TiPtSi (space group F-43m) / HSE06 (remark: doubtful: it includes the strain energy of another functional's geometry) / E_form: -1.12 eV per atom
PtN2O2 (space group R-3m) / rev-vdW-DF2 / K0: 45 GPa
zinc-blende Si0.5Ge0.5, at 1.5 GPa / PBEsol / cell volume per atom: 20.9 Å³ per atom
WGe2 (space group I4/mmm) / BEEF-vdW / near-Fermi-level density of states (DOS, window half-width ≈ 0.2 eV): 0.305 states/eV per atom / average Fermi velocity: 4.465 10⁵ m/s
ordered Hg0.5Cd0.5Se0.5Te0.25S0.25 (space group P1) / r2SCAN+D3(BJ) / cell volume per atom: 29.2 Å³ per atom
SrPbN2 (space group I-42d) / PBEsol / calculated minimum direct band gap: 0.311 eV
AgH4MoNSe4 (space group I-4), lattice fixed to that of AgH4MoNS4 / B1WC / calculated minimum direct band gap: 1.934 eV
ordered Mg0.5Cd0.5Se (space group Pmn21) / PET-OMAD-S (machine-learned potential) / lowest zone-centre optic mode frequency (negative when imaginary): 36.38 cm-1
ordered In0.5Ga0.5BN2 (space group Amm2), +2.4% axial strain in the [010] direction / r2SCAN+D3(BJ)-ATM / cell volume per atom: 9.3 Å³ per atom
ScAsO4 (space group Cmmm) / PBEsol / K0: 197 GPa
Ba3As2Bi (space group P-62m) / HSE06 / calculated minimum direct band gap: 1.057 eV
PtPdAgIn (space group Pmmm) / PBEsol / polycrystalline shear wave velocity: 2.169 km/s / Debye characteristic temperature from elastic data: 286.0 K